{"compound": "fragmentation pathway [WCl2Br]⁺ → WCl2 + [Br]⁺ (gas phase)", "method": "ωB97M-V//ωB97X-D3(BJ)", "remark": "not checked against measurements; a ground state's spin is unsure", "energy of dissociation at 0 K [eV]": 7.23}
{"compound": "a stack of monoclinic HfO2(010) between TiN(001) electrodes", "system": "interface 2", "method": "r2SCAN meta-GGA", "remark": "one small model of the interface; the same calculation in HSE06 failed its lab check on electron barriers", "hole injection barrier from the electrode Fermi level into the oxide valence band [eV]": 3.79}
{"compound": "β-Si3N4(0001) surface terminated with 6.0 OH nm⁻² and 6.0 NH nm⁻²", "system": "reaction C4H12NSi* + H2O → C4H13NOSi + H* at a full inhibitor layer of bis(dimethylamino)dimethylsilane (bound by SiMe2(NMe2)2 + H* → SiC4H12N* + C2H7N; 2.0 per nm²), 1.50 nm² cell, gas at 10 Pa", "method": "transition-state theory on rev-vdW-DF2//r2SCAN+rVV10", "remark": "r2SCAN+rVV10 missed its lab check on layers' densities and losses; the slab has a lower form", "log10 of the net rate per site in s⁻¹ at 150 °C, ignoring competing reactions": -13.3, "log10 of the net rate per site in s⁻¹ at 250 °C, ignoring competing reactions": -10.9, "log10 of the net rate per site in s⁻¹ at 350 °C, ignoring competing reactions": -9.3, "log10 of the net rate per site in s⁻¹ at 450 °C, ignoring competing reactions": -8.1}
{"compound": "reaction Ru(tmm)(CO)3(g) + SiCl4(g) → Ru(s) + SiCl2(g) + 2 C2H2(g) + 3 CO(g) + 2 HCl(g)", "system": "tmm: trimethylenemethane", "method": "CCSD(T) with measured sublimation enthalpies", "change in enthalpy on reaction, ΔH, at 298 K [eV]": 8.51}
{"compound": "layered hexagonal (held flat) Al0.67Sc0.33N with Ti on 2.08% of the cation sites and C on 2.08% of the anion sites", "system": "stress-free, one quasi-random Al31Sc16TiCN47 cell", "method": "r2SCAN+rVV10", "effective coordination number of aluminum": 4.6, "mean bond distance of Al to its bonded neighbours [Å]": 1.979, "effective coordination number of scandium": 4.9, "mean bond distance of Sc to its bonded neighbours [Å]": 2.112, "effective coordination number of titanium": 4.5, "mean bond distance of Ti to its bonded neighbours [Å]": 2.005}
{"compound": "reaction CH2CC* + O* → CHCC* + OH* on the W(110) surface", "method": "RPBE//rev-vdW-DF2", "remark": "not checked against measurements", "ΔE_rxn (species adsorbed separately) [eV]": 1.14}
{"compound": "diamond cubic Si", "system": "migration of the Ti interstitial, path: the lowest for long-range travel, charge +1", "method": "r2SCAN meta-GGA", "remark": "this method missed its lab check", "activation energy for migration under hydrostatic strain, volume change -1.5% [eV]": 2.023, "activation energy for migration under hydrostatic strain, volume change +1.5% [eV]": 1.863, "Em at -2% biaxial (001) in-plane strain, most favourable orientation [eV]": 2.024, "Em at +2% biaxial (001) in-plane strain, most favourable orientation [eV]": 1.764, "Em under [110] uniaxial stress at -1% strain (most favourable orientation) [eV]": 1.934, "Em under [110] uniaxial stress at +1% strain (most favourable orientation) [eV]": 1.866}
{"compound": "polar orthorhombic (Pca21) ZrO2 with La on 6.25% of the cation sites and compensating vacancies on 1.56% of the O sites", "system": "stress-free, one quasi-random Zr30La2O63 cell", "method": "r2SCAN meta-GGA", "tr(ε^S)/3 (static, relative)": 27.1, "static k value along the long a-axis at fixed strain": 23.0, "static dielectric constant along b at fixed strain": 28.4, "static dielectric constant along the polar c axis at fixed strain": 29.9}
{"compound": "Pd4S", "space_group": "No. 114", "system": "r2SCAN structure", "method": "r2SCAN meta-GGA", "ρλ along the a axis at constant λ [×10⁻¹⁶ Ω m²]": 17.8, "ρλ along the c axis at constant λ [×10⁻¹⁶ Ω m²]": 34.0, "resistivity-mean free path product ρλ in the constant-λ approximation (from the orientationally averaged conductivity) [×10⁻¹⁶ Ω m²]": 21.2}
{"compound": "CuAl2", "space_group": "No. 140", "system": "Zn(Cu) defect", "method": "PBEsol + defect scattering theory", "remark": "not checked against measurements", "Δρ0,avg/c in the dilute limit [μΩ cm per at.%]": 0.290}
{"compound": "MeNCH2 adsorbed on α-cristobalite SiO2(101) with 4.9 single silanols per nm²", "system": "coverage 0.61 per nm², intact", "method": "RPBE-D3//r2SCAN+rVV10", "remark": "the same calculation in r2SCAN+rVV10 missed its lab check", "adsorption energy (negative if bound) [eV]": -0.71}
{"compound": "O on the N site at the 180° domain boundary on the (11-20) plane in wurtzite AlN", "system": "the armchair inversion boundary, charge +1, one defect per 107 Å² of wall, wall moving held flat", "method": "r2SCAN on r2SCAN+rVV10 geometries", "remark": "not checked against measurements; uncorrected for its images' field, which can attract the wall", "energy barrier for the DW to step through the point defect, easy direction of motion [eV]": 1.979, "energy barrier for the domain wall to step through the defect in the harder direction [eV]": 1.979, "maximum cumulative energy rise as the domain wall passes the defect, easier direction [eV]": 2.156, "overall migration barrier of the domain wall past the defect in the harder direction [eV]": 2.156}